PbTi3O7 (lead titanium oxide) (P2_1/m, monoclinic), uniaxial strain ∥ [010]: -1.5% by DFT-r2SCAN -> strain energy per atom 2.032 meV atom⁻¹, tension-positive uniaxial stress -3.449 GPa
Sn3HgS4 (P-43m) by PET-OMAD-S (machine-learned potential) (remark: doubtful: the cell is unstable against strain in DFT) -> C11 41.15 GPa, C12 47.21 GPa, C44 -57.88 GPa